Calculated properties

Task: estimate the LC-ωPBE-D3(BJ)/SMD//B3LYP-D4 result for acid hydrolysis of the Si–C bond in the low-k organosilicate cluster model SiF<sub>3</sub>-CH<sub>3</sub> by aqueous H<sub>3</sub>O⁺ (1 further explicit water, etchant at 1 mol/L, associative path) (remark: this method missed its lab check; with so few waters the separated reactants lie too high, so the etchant seems too reactive).
Answer: ΔG(separated reactants → reactant complex) at 25 °C 37.3 kJ/mol, ΔG(separated reactants → intermediate adduct) at 25 °C 82.5 kJ/mol and Gibbs energy of the second transition state relative to the separated reactants (Si-O forms, Si-C breaks and H transfer, 25 °C) 202.0 kJ/mol

Task: estimate the ωB97M-V//r2SCAN+rVV10 result for the reaction O-H* + Hf(NMe2)4 → O-Hf(NMe2)3* + HNMe2 (Hf(NMe2)4 = tetrakis(dimethylamido)hafnium) at a full inhibitor layer of aniline (bound by aniline + OH* → C6H6N* + H2O; 2.3 per nm²) on hydroxylated monoclinic ZrO<sub>2</sub> (-111) surface with a bridging OH density of 4.5 nm⁻² (1.33 nm² cell) (remark: not checked against measurements; the top may be a constrained point on the way into the layer).
Answer: ΔE<sub>TS</sub> (vs. separated reactants) -0.59 eV and E<sub>TS</sub>(inhibited) − E<sub>TS</sub>(uninhibited), each at its best site 2.05 eV

Task: estimate the B2GP-PLYP-D3(BJ)//ωB97X-D3(BJ) result for the gas-phase dissociative electron attachment e⁻ + GaH2(NMe2) → GaH(NMe2)⁻ + H (remark: not checked against measurements).
Answer: thermochemical onset at 0 K 2.18 eV

Q: What does r2SCAN+rVV10 give for BuPO3H2 adsorbed on bare monoclinic WO3(001) (coverage 0.92 per nm², intact) (remark: not checked against measurements)?
A: The ΔE<sub>ads</sub> (negative means binding) is -2.48 eV.

Q: What does LDA give for aluminum–yttrium co-doped tetragonal ZrO<sub>2</sub> (P42/nmc), on 6.25% and 6.25% of cation sites respectively, with 3.12% of O sites vacant as compensation (stress-free, one quasi-random Zr28Al2Y2O62 cell) (remark: not checked against measurements)?
A: The smallest of the three pseudocubic lattice parameters is 5.032 Å, the b<sub>pc</sub> (a<sub>pc</sub> ≤ b<sub>pc</sub> ≤ c<sub>pc</sub>) is 5.054 Å and the long-axis lattice parameter of the pseudocubic cell is 5.060 Å.

Task: estimate the HSE06 on r2SCAN geometries result for an O atom (bonded to 1 Ga and 3 Zn; 3.09 Å from the defect) at an O vacancy holding one H (charge -1; as H on metal; the missing O was bonded to 2 In and 2 Zn; nearest metals Zn at 2.0 Å, In at 2.1 Å, In at 2.3 Å, Zn at 2.4 Å and Ga at 2.7 Å) in amorphous 2:1:2 indium-gallium-zinc oxide (remark: such values missed their lab check; a learned potential made the glass; it may ionize in a larger cell; metals trap two of the electrons, and in HSE06 such forms are almost never as stable as charge +1).
Answer: C_Q(¹⁷O) -1.70 MHz

Task: estimate the r2SCAN molecular dynamics result for the recoil ejection of Hf from the surface of clean monoclinic HfO<sub>2</sub>(-111) surface (kick along the outward normal to the Hf atom, which has 6 Hf-O bonds to the surface and lies 0.91 Å below the highest atom, 1.31 nm² cell at 0 K) (remark: not checked against measurements).
Answer: residual outward E<sub>trans</sub> of escaped HfO<sub>2</sub> (est., E<sub>recoil</sub> = 17.38 eV) 0.37 eV, residual outward E<sub>trans</sub> of escaped HfO<sub>2</sub> (est., E<sub>recoil</sub> = 21.65 eV) 3.72 eV and residual outward E<sub>trans</sub> of escaped HfO<sub>2</sub> (est., E<sub>recoil</sub> = 34.77 eV) 13.70 eV

Q: What does r2SCAN-D4//ωB97X-D3(BJ) give for the gas-phase dissociative electron attachment e⁻ + Mn(EtCp) → Mn + EtCp⁻ (remark: not checked against measurements)?
A: The thermochemical onset at 0 K is 1.18 eV.